{"compound": "TaPd7", "space_group": "I4/mmm", "system": "+1.5% biaxial strain in the (110) plane", "method": "r²SCAN", "strain perpendicular to the (110) plane [%]": -1.146}
{"compound": "Mn2Al", "space_group": "I4/mmm", "system": "under biaxial strain of -1% in the (110) plane", "method": "r²SCAN", "strain perpendicular to the (110) plane [%]": 0.617}
{"compound": "Pb2CdS3", "space_group": "I4/mmm", "system": "+1.5% biaxial strain in the (110) plane", "method": "HSE06", "strain perpendicular to the (110) plane [%]": -0.329}
{"compound": "Ta2Mn3Al", "space_group": "P4/mmm", "system": "under biaxial strain of -2.4% in the (110) plane", "method": "PBEsol", "strain perpendicular to the (110) plane [%]": 1.963}